DFT results

With PBE-D4, we obtain for Hf in siliceous OFF containing 2 Ge a magnitude of the H2O adsorption energy of 63.4 kJ mol⁻¹, a magnitude of the CH3CN adsorption energy of 90.2 kJ mol⁻¹, a density of 1.83 g/cm³ and a restricting pore diameter of 6.0 angstrom.